Simulation summary

r2SCAN+rVV10 predicts that a film of rhombohedral BaTiO3(11-20) on cubic BaSnO3(100), coincidence cell 3 has a work of separation of 1.77 J/m², a shortest distance across of 2.02 Å and an interface dipole of -0.0773 eV.
r2SCAN+rVV10 with HSE06 band edges predicts that P63/mmc Re(10-10) on P-3m1 Sm2O2S(01-11) (remark: this method failed a lab check: a barrier's change between two metals on one substrate; 4f levels left out) has an electron barrier of 1.19 eV and a hole barrier of 2.75 eV.
r2SCAN+rVV10 predicts that a film of cubic ScSb(100) on trigonal BaZnO2(01-12) has a shortest distance across of 1.93 Å and an interface dipole of 1.39 eV.
r2SCAN+rVV10 predicts that Ir(001) on SiO2(100) (rutile structure) (remark: this method failed a lab check: a work of adhesion's change between two substrates) has a work of separation of 0.400 J/m², a work of adhesion (at most twice the metal's surface energy) of 0.399 J/m² and a contact angle of 153 degrees.
HSE06 with spin–orbit coupling predicts that the junction between Ge and Ge0.9375Sn0.0625 (substrate: Ge(001)) has an electron barrier from the first layer into the second of -0.0441 eV, a hole barrier from the first layer into the second of -0.126 eV, a calculated first layer's gap of 0.716 eV and a calculated second layer's gap of 0.546 eV.
r2SCAN with HSE06 band edges gives a V5Si3/Ge(110) Schottky junction an electron barrier of 0.598 eV and a hole barrier of 0.0543 eV.
r2SCAN+rVV10 gives a film of rhombohedral LiRhO2(10-14) on cubic NaCl(110) a work of separation of 0.899 J/m², a shortest distance across of 2.39 Å and an interface dipole of 0.0900 eV.
r2SCAN+rVV10 predicts that a film of cementite-type Cr3C(010) on hexagonal PdTe(10-10) has a work of separation of 3.31 J/m², a shortest distance across of 2.54 Å and a contact potential of -0.282 eV.
r2SCAN+rVV10 with HSE06 band edges gives hexagonal Dy(10-10) on zircon-type ZrSiO4(100) (remark: this method failed a lab check: a barrier's change between two metals on one substrate; 4f levels left out) an electron barrier of 0.979 eV and a hole barrier of 5.51 eV.
r2SCAN+rVV10 predicts that a film of tetragonal Hf2Si(101) on rhombohedral Al2O3(11-23), coincidence cell 2 (remark: this method failed a lab check: work of separation) has a work of separation of 2.00 J/m².
r2SCAN+rVV10 predicts that a film of bcc Li(110) on orthorhombic Ir3Si4(100) has a work of separation of 2.59 J/m², a shortest distance across of 2.37 Å and a contact potential of -1.25 eV.
r2SCAN+rVV10 gives Pm-3m YMg(110) on Pm-3m HoMg(110) a work of separation of 2.30 J/m², a shortest distance across of 3.28 Å and a contact potential of -0.0123 eV.